Calculations on Al5 Ga3 Ru6 (Pm) with r2SCAN yield an avg. 1NN shell distance (Ru site) of 2.701 Å.
Calculations on Ru3Si4 (C2/m) with r2SCAN yield an avg. 1NN shell distance (Ru site) of 2.610 Å.
With PBEsol, we obtain for Ni1 Ru5 Si6 (C2/m) an avg. 1NN shell distance (Ru site) of 2.660 Å.
With r2SCAN, we obtain for Pd1 Pt1 Ru6 Si4 (Pm) an avg. 1NN shell distance (Ru site) of 2.704 Å.